First-principles data

[r²SCAN+rVV10] ordered TiIrSi0.5Ge0.5 (space group Pmn2_1, no. 31): cell volume per atom = 14.7 Å³ per atom
[vdW-DF-cx] RbBaP (space group F-43m, no. 216): formation energy per atom = -0.66 eV/atom
[vdW-DF2] VFe2Pt2 (space group C2/m, no. 12) (remark: doubtful): density of states within about 0.4 eV of the Fermi energy = 1.132 states/eV per atom, spin polarization near the Fermi level = -21.22 %, maximum site-projected spin moment = 2.330 μB
[PBEsol] MnCo2 (space group Fmmm, no. 69) (remark: doubtful): net magnetization = 1.68 Bohr magnetons per atom
[r2SCAN] ordered LiTa0.5Nb0.5O2 (space group P-6m2, no. 187), 3/3 superlattice: cell volume per atom = 9.5 Å³ per atom
[HSE06] ordered AgAl0.5Ga0.5S2 (space group P3m1, no. 156), 3/3 superlattice: D_calc = 4.896 g cm⁻³, mean distance to the closest neighbouring atom = 2.429 Å, a = 3.547 Å, unit-cell edge length c = 41.14 Å, Al–neighbour distance averaged over the 6 closest atoms = 2.429 Å, Ga–neighbour distance averaged over the 6 closest atoms = 2.455 Å
[OFR2] GePoTe (space group P2_1/m, no. 11) (remark: doubtful: it includes the strain energy of another functional's geometry): formation energy per atom = 0.07 eV/atom
[PET-OMat-S (machine-learned potential)] W8CoNi (space group P4/m, no. 83), 1/1 superlattice: formation energy per atom = 0.20 eV/atom